Simulation summary

* monoclinic ZrPt2Se5Te (Cm, no. 8): SCAN+rVV10 E_f -0.73 eV/atom
* tetragonal CoMn8 (I4/mmm, no. 139): DFT-PBEsol (remark: not the ground state; doubtful) E_f 0.00 eV/atom
* orthorhombic Hf2WN (Immm, no. 71): WC average DOS within approximately ±0.2 eV of the Fermi level 0.571 states/eV per atom, Fermi velocity averaged over the Fermi surface 3.267 10⁵ m/s
* cubic AgCu (Pm-3m, no. 221): OFR2 average volume per atom 14.1 A^3/atom
* monoclinic TaW2Ru (C2/m, no. 12): SevenNet-l3i5 (machine-learned potential) lowest Γ-point phonon frequency excluding acoustic modes (imaginary reported as negative) 63.45 cm⁻¹
* monoclinic HPbSeCl (C2/m, no. 12), -1.5% equibiaxial strain in (001): DFT (LDA) computed energy gap 1.58 eV
* ScI3 (R-3), -1.5% biaxial strain in the (0001) plane: r2SCAN+D3(BJ) lowest Γ-point phonon frequency excluding acoustic modes (imaginary reported as negative) 46.08 cm⁻¹
* tetragonal Hf2ZrNi (P4/mmm, no. 123): rSCAN average volume per atom 18.9 A^3/atom